Computed values

When the MnBa₃Sb₂O₆ (101̄0) surface (space group P3̄m1) (10.0 Å film) is calculated with HSE06, the ionisation energy is 3.61 eV.
When a Co atom occupying a Mn lattice site (Co_Mn) in MnCr₂V (space group I4/mmm) (1 in 8) is calculated with MACE-MPA-0 (machine-learned potential), the ΔE_sub is 0.51 eV.